Calculated properties

| Formula | Symmetry | Theory | ΔE$_{f}$ [eV/atom] |
|---|---|---|---|
| AcTcSi | #129 | DFT-r2SCAN | -0.54 |
| GaGeSe | R-3m | r²SCAN+rVV10 | -0.44 |
| Rb$_{2}$PtS$_{2}$ | #71 | r²SCAN+rVV10 | -1.10 |
| Cs2PdI3Cl3 | R3m | r²SCAN+rVV10 | -1.21 |
| Ca$_{2}$Mg$_{2}$Pd | #139 | DFT-r2SCAN | -0.30 |
| Lu$_{2}$NiPd | #123 | DFT-r2SCAN | -0.67 |
| CsNaZrI$_{6}$ | #149 | r²SCAN+rVV10 | -1.28 |
| ZnB2N2 | R-3m | r²SCAN+rVV10 | -1.06 |
| tetragonal CsAuI$_{3}$ perovskite | #139 | r²SCAN+rVV10 | -0.82 |
| LaNiH$_{6}$ | #166 | DFT-r2SCAN | -0.31 |
| half-Heusler TiPtSb | - | DFT-r2SCAN | -0.74 |
| α-TiNI | - | r²SCAN+D4 | -1.40 |
| ErTeI | Pmmn | vdW-DF-cx | -1.38 |
| HgPd$_{2}$Se$_{3}$ | #166 | r²SCAN+rVV10 | -0.30 |
| Cs$_{2}$CaSiO$_{4}$ | #29 | DFT-r2SCAN | -2.67 |
| LiZrPd2 | P4/mmm | DFT-r2SCAN | -0.59 |
| scheelite-type YVO$_{4}$ | #88 | DFT-r2SCAN | -3.27 |
| ThSiTe | #65 | r²SCAN+rVV10 | -0.97 |
| Li2Cu3H | P-3m1 | optB86b-vdW | -0.13 |
| HfSnO$_{3}$ | #148 | r²SCAN+rVV10 | -2.75 |
| LiRh$_{3}$ | #187 | DFT-r2SCAN | -0.01 |
| Na$_{3}$N | #166 | r²SCAN+rVV10 | -0.04 |
| NaPbOCl | P4/nmm | r²SCAN+rVV10 | -1.62 |
| LiGe$_{2}$As$_{3}$ | #36 | r²SCAN+rVV10 | -0.19 |
| Li$_{3}$Be$_{2}$I$_{7}$ | #5 | r²SCAN+rVV10 | -0.98 |
| Lu$_{2}$W$_{3}$Os | #166 | DFT-r2SCAN | -0.10 |
| In2ZrSi3O9 | P63/m | DFT-HSE06 | -2.59 |
| ordered GaI$_{0.5}$Cl$_{3.5}$ | #5 | r²SCAN+D4 | -1.10 |
| K2GeAs2O6 | R-3m | DFT-HSE06 | -1.53 |
| YBiS$_{2}$I$_{2}$ | #25 | r²SCAN+D4 | -1.27 |
| ScAcO$_{3}$ | #74 | DFT-r2SCAN | -3.82 |
| BaMg$_{4}$Si$_{2}$H$_{2}$ | #136 | DFT-r2SCAN | -0.28 |